{"compound": "monoclinic strontium zinc tungstate", "space_group": "C2/m", "method": "HSEsol", "magnetic moment [μ_B/atom]": 0.00}